DFT results

aqueous [Ru(NH3)5(H2O)]²⁺, octahedral, singlet
functional: B3LYP-D4/C-PCM with 12 explicit outer waters
mean Ru–N(ammine) distance: 2.143 Å
mean bond length ⟨Ru–Ow⟩: 2.211 Å
number of hydrogen bonds accepted from the solute by outer-shell water molecules: 9
number of solute–outer water hydrogen bonds with the solute as acceptor: 1

aqueous [Ru(NH3)5(H2O)]³⁺, octahedral, doublet
functional: B3LYP-D4/C-PCM with 12 explicit outer waters
mean Ru–N(ammine) distance: 2.113 Å
mean bond length ⟨Ru–Ow⟩: 2.077 Å
number of hydrogen bonds accepted from the solute by outer-shell water molecules: 12
number of solute–outer water hydrogen bonds with the solute as acceptor: 1